DFT results

Ti2CuAl3 (R-3m), +2.25% biaxial strain in the (11-20) plane; MACE-MPA-0 (machine-learned potential); lowest optical-branch frequency at the BZ center (negative for an imaginary mode) 83.25 1/cm
CuScSi$_{2}$O$_{6}$ (R32); HSE06; CBM effective mass 0.80 mₑ